{"compound": "europium(II) iodide (EuI2)", "space_group": "No. 62", "system": "(100) surface, thickness t = 12.1 Å", "method": "HISS", "ionization potential [eV]": 6.36}